First-principles data

r2SCAN run on Ca2MgGeN [P4/mmm] finished: theoretical band gap = 0.0 eV